First-principles data

Compound & Space group & Case & Functional & Remark & Result \\
\hline
RhCl(PF3) adsorbed on Rh(111) precovered with 6.0 N per nm² & - & 1.01 nm² cell & RPBE//rev-vdW-DF2 & the same calculation in rev-vdW-DF2 missed its lab check on clean surfaces; the layer has a lower arrangement that the search missed & formation energy E_f with respect to solid rhodium and gaseous HCl, HF, PH3 and H2 -1.57 eV; shift in adsorption energy vs. the clean surface (positive if weaker) 0.27 eV \\
baddeleyite-type HfO2 & - & defect pair of Sn at the Hf position and a vacancy on the O sublattice, charge -1, spin 1/2, on the O site with 3 Hf at a mean 2.08 Å, about C1 symmetry, nucleus: O with 3 Hf at 2.07 to 2.18 Å, 2.53 Å from the atom with the most spin & DD-PBE0 on HSE06 geometries & - & ¹⁷O A_iso -30.3 MHz; b(¹⁷O) in A∥ = a + 2b -2.74 MHz; ¹⁷O C_Q -1.19 MHz; spin-up minus spin-down electron count in the atom's Voronoi cell 0.032 electrons \\
anatase TiO2 co-doped with 1 Nd and 1 Ta on Ti sites per 8 formula units & - & lowest arrangement found, stress-free, space group P1, the ideal anatase cell's axes a ≤ b, single domain at 0 K and fixed strain & r²SCAN+rVV10 with PBEsol's Born charges and ε∞ & this method missed its lab check; the cell is polar, so this may be a frozen ferroelectric's response & effective dielectric constant along the a axis over a ±1 MV/cm field range 46.2; polarization change ΔP along a under 1 MV/cm applied in the dielectrically stiffer sense 3.83 μC/cm2; ESD at 1 MV/cm along a (stiffer bias polarity) 1.89 J/cm³; a-axis polarisation induced by a field of 1 MV/cm in the more polarisable sense 4.17 μC/cm2; dielectric energy density under 1 MV/cm applied in the more polarizable sense along a 2.12 J/cm³ \\
180° domain wall on (010) in ferroelectric orthorhombic Pca2_1 ZrO2 with Hf substituted for Zr at the wall & - & with the tetragonal pattern kept and the polar layers in register, charge 0, defect at (0, 0, 0) of the non-polar parent's cell, one defect per 54 Å² of wall, wall moving with oxygen staying in its cation tetrahedron & LDA on r²SCAN+rVV10 geometries & not checked against measurements & barrier to the wall stepping through the defect in the more favorable direction 0.156 eV; domain-wall step barrier through the defect, harder direction 0.199 eV; overall energy barrier for the domain wall to pass the defect, easier direction 0.217 eV; E_a for domain-wall motion past the defect (overall, hard direction) 0.222 eV; pristine-wall migration barrier for the same area of wall 0.174 eV \\
solution reaction HBr + Mo(O)2(OH)(OMo(O)2(OH)) → Mo(O)2Br(OH) + Mo(O)2(OH)2 (solvent: water) & - & undissociated molecules at 1 mol/L in pure water, no explicit solvent & PBE0-D3(BJ)/SMD//B3LYP-D4 & checked against only a few measurements & free-energy change ΔG from reactants to products at 25 °C -17.0 kJ mol⁻¹ \\
bare TaC(100) & - & - & r²SCAN+rVV10 & - & E_vac − E_F 3.6 eV \\
wurtzite Al0.75Sc0.25N alloyed with La at 16.7% of the cation sites & - & (0001) film at 0% biaxial strain, one quasi-random Al28Sc12La8N48 cell & DFT-r2SCAN & not checked against measurements & static dielectric constant in the c-plane, strain-clamped 12.77; ε_33^S (static) 16.21 \\
Al3Ti & No. 139 & 0.2 at.% excess Al, D022 structure & PBEsol + transition-state theory with r²SCAN vibrations & the same calculation in r2SCAN missed its lab check on diffusion in compounds & E_a(Al, ⊥ c, 300 °C) for net transport, non-tracer 3.06 eV; log10[D_Al (cm² s⁻¹)] for net mass transport, not tracer diffusion, at 100 °C, ⊥ c -42.9; log10[D_Al (cm² s⁻¹)] for net mass transport, not tracer diffusion, at 300 °C, ⊥ c -28.5; log10[D_Al (cm² s⁻¹)] for net mass transport, not tracer diffusion, at 400 °C, ⊥ c -24.5 \\
hydrogen-terminated Si(001)-2×1 surface & - & reaction SnCl2(g) + H* → SnHCl2* (insertion in a surface bond) at a surface Si atom, 2.36 nm² cell & r²SCAN+rVV10 & - & outward dipole moment of the cell at the transition state relative to the unreacted surface -0.41 e Å; q_Hirshfeld(reacting Si) at the TS 0.06 e; q_Hirshfeld(reacting H) at the TS -0.11 e; q_Hirshfeld(reacting Sn) at the TS 0.32 e; change in the cell's outward dipole (with the products adsorbed, from the surface before the step) -0.46 e Å \\
clean Mo(110) surface & - & F atom (bonded to W) of intact adsorbed WF6, coverage 0.89 per nm² & RPBE ΔSCF on r²SCAN+rVV10 geometries & not checked against measurements; partly dissociated, with a bond stretched by over 18%; at best metastable, as a reacted form is lower & F 1s binding energy shift relative to F bonded to W in gas-phase WF6 (work function of the adsorbate-free surface added) -5.17 eV \\
adsorbed ruthenium cluster of 4 atoms on clean GaN(10-10) & - & unreacted with the surface & HSE06+D3(BJ)//r²SCAN+rVV10 & the same calculation in r2SCAN+rVV10 missed its lab check; a larger cell may hold a lower, longer shape; the program warned about an electronic state & energy of the heaped or upright form less the flat-lying form 0.07 eV \\
Ga2O3 in the amorphous state & - & O atom (neighbours Ga at 1.78 Å (which has 4 O), Ga at 1.78 Å (3 O); 3.3 Å from the defect) at an O vacancy (charge +1; the missing O was bonded to 4 Ga; nearest metals Ga at 1.7 Å, Ga at 2.1 Å, Ga at 2.2 Å, Ga at 2.3 Å and Ga at 3.3 Å) & HSE06 on r²SCAN geometries & not checked against measurements; a learned potential made the glass; this form is never the stable one in HSE06 & Fermi contact coupling A_iso of ¹⁷O -25.9 MHz; ¹⁷O HFC tensor principal value of least magnitude -14.7 MHz; ¹⁷O HFC tensor principal value of intermediate magnitude -15.6 MHz; ¹⁷O hyperfine coupling A_zz (largest-magnitude principal value) -47.3 MHz \\